Simulation summary

Li3OCl (Pm-3m), +2.25% biaxial strain in the (111) plane, other dimensions held by PBE => energy relative to the unstrained cell 5.025 meV/atom, mean in-plane stress, positive in tension 2.836 GPa
Zr3Si3N8 (R3, #146), (0001) in-plane biaxial strain of -4.5%, no out-of-plane cell relaxation by PBEsol => computed band gap 2.67 eV
W3Ag (P2/m, #10), uniaxially strained by -3% along [010], zero transverse strain by r2SCAN => density of states within about 0.2 eV of the Fermi level 0.611 states/eV per atom
defect chalcopyrite HgGa2S4 (I-4), +2% uniaxial strain along [001] by PBEsol => electron effective mass 0.18 m_e
WMoSe4 (P-6m2), -0.8% biaxial strain in the (0001) plane by PBE+D3(BJ) (remark: without LO-TO splitting) => highest zone-center phonon 351 cm-1
Tl4Au6S5 (P31m, #157) by PW91 => formation energy -0.18 eV/atom
GaAlN2 (P3m1), -1.2% biaxial strain in the (0001) plane by PET-OMat-S (machine-learned potential) => volume 11.0 Å³/atom
Sn2Si4C3Ge3 (P3m1) by rev-vdW-DF2 => formation energy 0.39 eV/atom
Li2NCl (P-6m2) by SCAN (remark: doubtful: it includes the strain energy of another functional's geometry) => formation energy -1.20 eV/atom
In2GaAl3P6 (Cm), +2% uniaxial strain along [010] by HSE06@PBE => computed band gap 2.09 eV
TiSiC2 (P63mc, #186), under biaxial strain of +3% in the (0001) plane by PBE (remark: without LO-TO splitting) => highest zone-center phonon 761 cm-1
GaAlO3 (R-3, #148) by LDA => hole mass (harmonic mean over directions) 1.596 m_e